Compound & Symmetry & Case & Theory & Remark & Result \\
\hline
ScNb₂Al & P4/mmm & - & r2SCAN meta-GGA & - & density of states within about 0.4 eV of the Fermi level 0.809 states/eV per atom \\
Ag3In7Sn2 & P3m1 & neutral H interstitial, 36-atom cell & DFT-LDA & - & density of states within about 0.4 eV of the Fermi level 0.388 states/eV per atom \\
Ca₂Rh₄GaSn₃ & C222 & point defect Bi_Sn (4-fold site), 1 out of 9 & r2SCAN meta-GGA & - & density of states within about 0.4 eV of the Fermi level 0.470 states/eV per atom \\
Ta₃TiP₄ & C2 & - & SOGGA & - & density of states within about 0.4 eV of the Fermi level 0.495 states/eV per atom \\
MgV₄O₈ & Pm & point defect Mg_V⁰ (site 4 of 4), 26-site supercell & r2SCAN meta-GGA & - & density of states within about 0.4 eV of the Fermi level 0.314 states/eV per atom; spin polarisation near the Fermi level 99.99 %; net spin moment of the cell 9 μB; largest spin moment on one atom 1.297 μB \\
Rh₁₈BiP₁₁ & C2 & - & HSE06 hybrid DFT & - & density of states within about 0.4 eV of the Fermi level 0.277 states/eV per atom \\
FePt₂Ni & P4/mmm & point defect Ag_Ni, 1 out of 8 & HSE06 hybrid DFT & doubtful: the run may have ended in a false, metastable or unconverged electronic or spin state & density of states within about 0.4 eV of the Fermi level 0.279 states/eV per atom; spin polarisation near the Fermi level -33.98 %; net spin moment of the cell 42.61 μB; largest spin moment on one atom 3.726 μB \\
rock salt HfN & Fm3̄m & point defect Mg_Hf, 1 out of 27 & TASK & - & density of states within about 0.4 eV of the Fermi level 0.241 states/eV per atom \\